Within PBE, CoNiO2 (space group R-3m) (on the lattice of PtCoO2) is found to have a mean carrier speed at the Fermi energy of 1.458 10⁵ m/s and a largest local spin magnetic moment μ_spin of 0.782 Bohr magnetons.
AlTl3 (space group P-6m2) (at 1 GPa) was studied in LDA, where its mean carrier speed at the Fermi energy equals 8.867 10⁵ m/s.
Within WC, CoO2Pt delafossite is found to have a mean carrier speed at the Fermi energy of 6.659 10⁵ m/s.
Within PBEsol+SOC, CoNiSiSn (space group P4mm) (-1% biaxial strain in the (001) plane) is found to have a mean carrier speed at the Fermi energy of 3.536 10⁵ m/s.
EuN2Sn (space group P3m1) was studied in SCAN, where its mean carrier speed at the Fermi energy equals 0.933 10⁵ m/s and its largest local spin magnetic moment μ_spin equals 6.403 Bohr magnetons.
Within LDA, CPbSnTi (space group Pmm2) (remark: doubtful) is found to have a mean carrier speed at the Fermi energy of 4.066 10⁵ m/s.
HfPSbW (space group Imm2) (+2.4% biaxial strain in the (001) plane) was studied in r2SCAN (remark: doubtful), where its mean carrier speed at the Fermi energy equals 3.653 10⁵ m/s.
Within rSCAN, SnSiSb2 (space group P4/mmm) (remark: doubtful) is found to have a mean carrier speed at the Fermi energy of 10.41 10⁵ m/s.
Within LDA (VWN), CuNi (space group P-6m2) is found to have a mean carrier speed at the Fermi energy of 3.283 10⁵ m/s.
CuPtZr2 (space group P4/mmm) was studied in PBE (remark: doubtful), where its mean carrier speed at the Fermi energy equals 3.104 10⁵ m/s.
Within PBE, Li3Pd (space group I4/mmm) (remark: doubtful) is found to have a mean carrier speed at the Fermi energy of 6.975 10⁵ m/s.
Within PBE, WC-type TeZr (+1.5% biaxial strain in the (0001) plane) is found to have a mean carrier speed at the Fermi energy of 2.860 10⁵ m/s, an energy difference ΔE with respect to the unstrained lattice of 3.528 meV per atom and an avg. in-plane stress (+ = tension) of 1.700 GPa.
Pb3Sn (space group Fm-3m) was studied in PBEsol (remark: doubtful), where its mean carrier speed at the Fermi energy equals 10.53 10⁵ m/s.
AgNi (space group R-3m) was studied in r2SCAN, where its mean carrier speed at the Fermi energy equals 3.964 10⁵ m/s and its largest local spin magnetic moment μ_spin equals 0.547 Bohr magnetons.
Within LDA, NZr (space group P6_3/mmc) (-0.75% uniaxial strain along [11-20]) (remark: doubtful) is found to have a mean carrier speed at the Fermi energy of 4.804 10⁵ m/s.
CGePbSn (space group P3m1) (+3% biaxial strain in the (0001) plane) was studied in PBEsol (remark: doubtful), where its mean carrier speed at the Fermi energy equals 3.521 10⁵ m/s.
Within PBE, SnBi (space group Pm-3m) is found to have a mean carrier speed at the Fermi energy of 12.61 10⁵ m/s and a total energy with respect to the Cmce structure of 47.89 meV per atom.
Within PBEsol, FeMnNiPt (space group Pmmm) (remark: doubtful) is found to have a mean carrier speed at the Fermi energy of 2.951 10⁵ m/s.
BiCuSe2 (space group P3m1) was studied in PBEsol (remark: doubtful), where its mean carrier speed at the Fermi energy equals 3.830 10⁵ m/s.
Se3Te (space group P4/mmm) (-0.8% uniaxial strain along [001]) was studied in PBEsol, where its mean carrier speed at the Fermi energy equals 12.83 10⁵ m/s, its energy difference ΔE with respect to the unstrained lattice equals 0.934 meV per atom and its uniaxial normal stress (compression negative) equals -1.197 GPa.
PtCoOSe (space group R3m) (+2.25% uniaxial strain along [1-100]) was studied in PBE, where its mean carrier speed at the Fermi energy equals 3.109 10⁵ m/s, its energy difference ΔE with respect to the unstrained lattice equals 2.233 meV per atom and its uniaxial normal stress (compression negative) equals 2.397 GPa.
HfN (space group P63/mmc) (+1.6% uniaxial strain along [0001], other dimensions held) was studied in r2SCAN (remark: doubtful), where its mean carrier speed at the Fermi energy equals 6.722 10⁵ m/s.
Within AM05, HfN2W (space group P-3m1) (remark: doubtful) is found to have a mean carrier speed at the Fermi energy of 3.944 10⁵ m/s.
InGaNSb (space group R3m) (+2.4% biaxial strain in the (0001) plane) was studied in r2SCAN+D3(BJ) (remark: doubtful), where its mean carrier speed at the Fermi energy equals 4.875 10⁵ m/s.
In3La (space group Pm-3m) was studied in PBE+D3(BJ) (remark: doubtful), where its mean carrier speed at the Fermi energy equals 5.605 10⁵ m/s.
AlAsGaN (space group Pmm2) was studied in PBE+D3(BJ), where its mean carrier speed at the Fermi energy equals 4.970 10⁵ m/s.
Al3Hf (space group Pm-3m) (on the lattice of HfRh3) was studied in PBE (remark: doubtful), where its mean carrier speed at the Fermi energy equals 7.930 10⁵ m/s.
CoNiPI (space group P3m1) was studied in PBE, where its mean carrier speed at the Fermi energy equals 2.821 10⁵ m/s.
Co2GaSn (space group P4/mmm) was studied in LDA, where its mean carrier speed at the Fermi energy equals 4.315 10⁵ m/s and its largest local spin magnetic moment μ_spin equals 0.746 Bohr magnetons.
Within RPBE, Ba (space group P6_3/mmc) (remark: doubtful) is found to have a mean carrier speed at the Fermi energy of 1.901 10⁵ m/s.
MnPt3 (space group Pm-3m) (on the lattice of MnCo3) was studied in PBE (remark: doubtful), where its mean carrier speed at the Fermi energy equals 4.352 10⁵ m/s.
Within optB88-vdW, B2 IrAl (space group Pm-3m) is found to have a mean carrier speed at the Fermi energy of 3.733 10⁵ m/s.